process e⁻ + ZnH(NiPr$_2$) → ZnH⁻ + NiPr$_2$ (DEA, gas phase) by PBE0-D3(BJ)//ωB97X-D3(BJ) (remark: not checked against measurements) → thermochemical threshold energy at 0 K 2.17 eV
rutile (100) TiO$_2$/SnO$_2$ SL, period of 3 + 1 cation planes, relaxed to zero stress by LDA (remark: not checked against measurements) → energy relative to 0.75 rutile TiO2 + 0.25 rutile SnO2 52.9 meV per formula unit
2H-tungsten disulfide, Ni atom occupying a W lattice site by r2SCAN+rVV10 with HSE06 band edges (remark: less sure for a partly filled d or f shell; a charge may not be stable; a lower state may be missing; this method missed its lab check) → transition level above valence band (-1/-2) 1.34 eV, transition level below conduction band (-1/-2) 0.24 eV
amorphous Si3N4 with 4.3 NH2 and 4.3 NH per nm², 2,2,6,6-tetramethyl-3,5-heptanedione (enol) adsorbed, 2.33 nm² cell by r2SCAN+rVV10 (remark: one patch of a glass that a learned potential made; the slab has a lower form) → shortest distance from the molecule's O to the surface's H 2.29 Å, net Bader charge of the adsorbed molecule 0.00 e